Calculated properties

Compound, System, Theory, Remark, Result
"dissociation of adsorbed MoF5 into adsorbed MoF4 and F on Mo-covered, Si-terminated tetragonal MoSi2(112) (19.4 Mo nm⁻²)", A = 1.24 nm², rev-vdW-DF2, "this method missed its lab check on clean surfaces' barriers; the surface itself rearranges; the barrier may be far too high, as the top wasn't joined to the reactant; no saddle, as the path falls straight to the products; further bonds break past the saddle", "maximum energy along the proposed reaction path, relative to the gas-phase reactant -5.56 eV"
the reaction RhCl(CO)2* → Rh(CO)2* + Cl* on Rh(211) precovered with 3.7 Si per nm², 1.07 nm² cell, optB88-vdW//rev-vdW-DF2, "the same calculation in rev-vdW-DF2 missed its lab check on clean surfaces' barriers; no saddle, as the path falls straight to the products", "maximum energy along the proposed reaction path, relative to the gas-phase reactant -4.35 eV"
reaction Ru(C6H6)(chd)* → Ru(C6H6)* + chd* on Ru(10-15) precovered with 5.9 O per nm², "1.69 nm² cell, chd: 1,3-cyclohexadiene", optB88-vdW//rev-vdW-DF2, "the same calculation in rev-vdW-DF2 missed its lab check on clean surfaces' barriers; the barrier may be far too high, as the path may not begin at the reactant's lowest pose; the layer rearranges into a higher form than its reference, and a lower one may exist; the search may have missed a lower arrangement of the layer; no saddle was found on the path", "maximum energy along the proposed reaction path, relative to the gas-phase reactant -2.63 eV; E_max(covered) − E_max(clean) along the proposed path, each referenced to the gas 0.94 eV"